{"formula": "CuBaSb", "sg": "P-6m2", "xc": "r2SCAN+rVV10", "g(EF) [per eV per atom]": 0.072}
{"formula": "Ba2RhBi6", "sg": "P-3m1", "xc": "r2SCAN+rVV10", "g(EF) [per eV per atom]": 0.45}
{"formula": "NpTl3S3", "sg": "P2_1/m", "xc": "r2SCAN+rVV10", "g(EF) [per eV per atom]": 0.15}
{"formula": "Al3Ag6La2", "sg": "P-62m", "xc": "r²SCAN", "g(EF) [per eV per atom]": 0.42}
{"formula": "InPd9Ti2", "sg": "P4/mmm", "xc": "r²SCAN", "g(EF) [per eV per atom]": 0.30}
{"formula": "Zn2Pd3Y", "sg": "P6/mmm", "xc": "r²SCAN", "g(EF) [per eV per atom]": 0.42}
{"formula": "Au3AgLa4", "sg": "Pmm2", "xc": "r²SCAN", "g(EF) [per eV per atom]": 0.64}
{"formula": "Sn4In7Sr", "sg": "P-1", "xc": "r²SCAN", "g(EF) [per eV per atom]": 0.36}
{"formula": "Ti5Sn2N3", "sg": "R-3m", "xc": "r²SCAN", "g(EF) [per eV per atom]": 0.67}
{"formula": "TaMnTe5", "sg": "Cmcm", "xc": "r2SCAN+rVV10", "g(EF) [per eV per atom]": 0.20}
{"formula": "Pt2PdTi2", "sg": "P4/mbm", "xc": "r²SCAN", "g(EF) [per eV per atom]": 0.49}
{"formula": "Rh4MgCa2Ge3", "sg": "P-4m2", "xc": "r²SCAN", "g(EF) [per eV per atom]": 0.37}
{"formula": "IrB", "sg": "P-6m2", "xc": "r²SCAN", "g(EF) [per eV per atom]": 0.41}
{"formula": "Ga5Co3Y2", "sg": "Ibam", "xc": "r²SCAN", "g(EF) [per eV per atom]": 0.37}
{"formula": "Ga4YLa3", "sg": "P4/mmm", "xc": "r²SCAN", "g(EF) [per eV per atom]": 0.42}
{"formula": "Ir6MnCr", "sg": "P4/mmm", "xc": "r²SCAN", "g(EF) [per eV per atom]": 0.75}